{"formula": "Co2 Ir1 Nb1", "sg": "Fm-3m", "xc": "TM", "atomic volume [Å3/atom]": 13.3}
{"formula": "scheelite-type BaWO4", "xc": "mBEEF", "formation energy [eV per atom]": -2.93, "experimental value": "formation enthalpy = -1703 kJ/mol (298 K)"}
{"formula": "Al4 In1 P4 Sb1", "sg": "Imm2", "case": "on the lattice of InAl4P4As", "xc": "r²SCAN", "Hill shear modulus [GPa]": 41.77, "modulus of elasticity (Hill average) [GPa]": 109.4, "Poisson's ratio (Voigt–Reuss–Hill average)": 0.309, "polycrystalline longitudinal sound velocity [km/s]": 6.527, "polycrystalline transverse sound velocity [km/s]": 3.429}
{"formula": "ZnP2", "sg": "R3m", "case": "+0.5% biaxial strain in the (11-20) plane", "xc": "LDA", "density of electronic states g(E) within roughly 0.2 eV on either side of the Fermi level [states/eV per atom]": 0.323, "Fermi velocity averaged over the Fermi surface [10⁵ m/s]": 9.466, "E(ε) − E(0) [meV per atom]": 0.446, "mean in-plane stress σ_∥ (positive = tensile) [GPa]": 0.951}
{"formula": "Cl4 K2 Rb1 Tl1", "sg": "P2/m", "xc": "HSE06+BSE", "binding energy E_b of the lowest-energy direct exciton [eV]": 1.126, "energy of the first bright exciton [eV]": 4.089, "strong-absorption edge at α = 10 × 10⁴ cm⁻¹ [eV]": 3.952, "R(589 nm) [%]": 9.445, "index of refraction n for 589 nm light": 1.887}
{"formula": "MoPt3", "sg": "Pm-3m", "xc": "MACE-MPA-0 (machine-learned potential)", "polycrystalline longitudinal sound velocity [km/s]": 4.733, "polycrystalline transverse sound velocity [km/s]": 2.325, "θ_D^el [K]": 310.4}
{"formula": "Pd2CoIn", "sg": "P4/mmm", "xc": "PBEsol", "magnetic moment per atom [μB per atom]": 0.46}
{"formula": "Co4 Fe1 Mn3", "sg": "I4/mmm", "xc": "MACE-MPA-0 (machine-learned potential)", "Hill shear modulus [GPa]": 74.90, "modulus of elasticity (Hill average) [GPa]": 179.2, "ω_max(Γ) of the simulation cell [cm⁻¹]": 227.4, "Poisson's ratio (Voigt–Reuss–Hill average)": 0.197, "polycrystalline longitudinal sound velocity [km/s]": 4.830, "polycrystalline transverse sound velocity [km/s]": 2.968}